First-principles data

As measured, GaSb (F-43m) has a refractive index of 3.82 (at the band-gap energy). According to HSE06+D3, of the electrons alone, at long wavelengths, 2H-GaSb has a linear birefringence of 0.081 and a n of 3.524. At the DFT-r2SCAN level, trigonal K$_3$Nb$_3$O$_6$(BO$_3$)$_2$ (space group P31m) (remark: without LO-TO splitting) shows a maximum zone-center phonon frequency (no LO-TO splitting) of 1329 cm-1.